DFT results

Within DFT (PBE), Cu3TeS3Cl (R3m, no. 160) ((11-20) biaxial strain, ε = -0.5%) (remark: doubtful) is found to have a directionally averaged hole effective mass (harmonic mean) of 0.921 m₀. Within RPBE+D3, cubic perovskite SrCsF3 (remark: doubtful) is found to have a directionally averaged hole effective mass (harmonic mean) of 1.632 m₀. ordered CuGa0.5Al0.5O2 (P2/m, no. 10) (10 GPa) was studied in PBE+D2 (remark: doubtful), where its directionally averaged hole effective mass (harmonic mean) equals 0.982 m₀. Within DFT (PBEsol), a two-dimensional structure of CoCrCl6 (cobalt chromium chloride) is found to have a directionally averaged hole effective mass (harmonic mean) of 3.217 m₀ and a maximum spin magnetic moment on a single atom of 2.755 μB. Al2Se3 (aluminum selenide) (Cc, no. 9) was studied in vdW-DF-cx, where its directionally averaged hole effective mass (harmonic mean) equals 1.079 m₀. Within DFT (PBEsol), CdSb2TiS6 (R3, no. 146) is found to have a directionally averaged hole effective mass (harmonic mean) of 0.586 m₀. Within DFT (PBE), ZrMg4SiO8 (C2/m, no. 12) (remark: doubtful) is found to have a directionally averaged hole effective mass (harmonic mean) of 3.300 m₀. Within r2SCAN+D4, Al2TeSe (P-6m2) (+4.5% shear strain between [11-20] and [0001]) is found to have a directionally averaged hole effective mass (harmonic mean) of 0.450 m₀, a strain energy Es of 1.112 meV/atom and a shear component of the stress tensor of 0.250 GPa. ordered In0.25Al0.75N (Pm, no. 6) was studied in DFT (PBEsol), where its directionally averaged hole effective mass (harmonic mean) equals 0.675 m₀. Within DFT (PBE), Pb2SnTiO6 (P4mm) is found to have a directionally averaged hole effective mass (harmonic mean) of 0.640 m₀. Within DFT (PBEsol), ordered Cs0.75Rb0.25Cl0.25I0.75 (R-3m, no. 166) is found to have a directionally averaged hole effective mass (harmonic mean) of 0.766 m₀, a Hill shear modulus of 8.50 GPa, a Young's modulus E in the Hill approximation of 21.22 GPa, a C11 of 25.39 GPa and a C12 of 8.35 GPa. Within DFT (r2SCAN), NaLiY2S4 (Cm) is found to have a directionally averaged hole effective mass (harmonic mean) of 0.603 m₀. ZnN4H8Br2 (C2/m, no. 12) was studied in DFT (r2SCAN) (remark: doubtful), where its directionally averaged hole effective mass (harmonic mean) equals 1.367 m₀. Within DFT (PBE), ordered CuIn0.5Ga0.5O2 (Pnnm, no. 58) ((100) biaxial strain, ε = -1%) (remark: doubtful) is found to have a directionally averaged hole effective mass (harmonic mean) of 2.856 m₀. Within DFT (PBEsol), ordered Al0.5In0.5GaO3 (P-3m1, no. 164) is found to have a directionally averaged hole effective mass (harmonic mean) of 1.638 m₀, a Hill shear modulus of 75.41 GPa, a Young's modulus E in the Hill approximation of 200.8 GPa, a C11 of 295.9 GPa and a C12 of 191.6 GPa. Within rev-vdW-DF2, GeZnSSe (P-6m2, no. 187) is found to have a directionally averaged hole effective mass (harmonic mean) of 0.677 m₀. monoclinic AlNbO4 (C2/m) (+1% uniaxial strain along [100], other dimensions held) was studied in RPBE (remark: doubtful), where its directionally averaged hole effective mass (harmonic mean) equals 3.211 m₀. ordered Cd0.2Zn0.8Se (R3m, no. 160) was studied in DFT (PBEsol), where its directionally averaged hole effective mass (harmonic mean) equals 0.272 m₀. Within DFT (PBEsol), NbScLaNaO6 (C2/m, no. 12) (remark: doubtful) is found to have a directionally averaged hole effective mass (harmonic mean) of 1.082 m₀. B3 AlAs (+1% equibiaxial strain in (001), other strain components zero) was studied in WC, where its directionally averaged hole effective mass (harmonic mean) equals 0.220 m₀, its strain energy Es equals 2.220 meV/atom and its direction-averaged in-plane stress σip (positive for tension) equals 1.565 GPa. Within DFT (PBE), Zn4Cd3S4Se3 (R3m, no. 160) is found to have a directionally averaged hole effective mass (harmonic mean) of 0.405 m₀. 2H-InAgO2 (P63/mmc, no. 194) ((0001) biaxial strain, ε = -2%) was studied in DFT (r2SCAN) (remark: doubtful), where its directionally averaged hole effective mass (harmonic mean) equals 1.196 m₀. Within revTPSS, ordered AlP0.5As0.5 (R3m, no. 160) is found to have a directionally averaged hole effective mass (harmonic mean) of 0.299 m₀. Within DFT (r2SCAN), ordered Sc0.25Ga0.75N (Pm, no. 6) is found to have a directionally averaged hole effective mass (harmonic mean) of 0.559 m₀. Within DFT-LDA, ordered Mg0.5Zn0.5Al2O4 (F-43m, no. 216) (remark: doubtful) is found to have a directionally averaged hole effective mass (harmonic mean) of 1.073 m₀. Within DFT (PBEsol), ordered Mg0.25Zn0.75O (R3m, no. 160) (+2% axial strain in the [1-100] direction) is found to have a directionally averaged hole effective mass (harmonic mean) of 0.551 m₀, a strain energy Es of 1.673 meV/atom and a σ (uniaxial, tension positive) of 2.405 GPa. Y2C2N4O (C2/c, no. 15) was studied in DFT (PBE) (remark: doubtful), where its directionally averaged hole effective mass (harmonic mean) equals 1.605 m₀. AgCu7O4 (silver copper oxide) (P2/m, no. 10) ((010) biaxial strain, ε = +1.5%) was studied in DFT (PBEsol) (remark: doubtful), where its directionally averaged hole effective mass (harmonic mean) equals 0.885 m₀. CsCl-type CsBr (Pm-3m) was studied in MS2 (remark: doubtful), where its directionally averaged hole effective mass (harmonic mean) equals 1.377 m₀. Within DFT (PBEsol), a two-dimensional structure of ZnBi2Te4 (zinc bismuth telluride) (under an in-plane biaxial strain of +3.6%) (remark: doubtful) is found to have a directionally averaged hole effective mass (harmonic mean) of 0.822 m₀. A two-dimensional structure of W3S4Se2 (under an in-plane biaxial strain of +2.4%) was studied in GFN1-xTB (tight binding), where its directionally averaged hole effective mass (harmonic mean) equals 0.993 m₀, its strain energy Es equals 13.84 meV/atom and its average in-plane stress σ2D (+ tensile, − compressive) equals 2.924 N/m. Measurements on ZnO (P63mc) find a hole mass of 0.59 m_e (wurtzite, single value). Within DFT-LDA, B4 ZnO is found to have a directionally averaged hole effective mass (harmonic mean) of 0.438 m₀.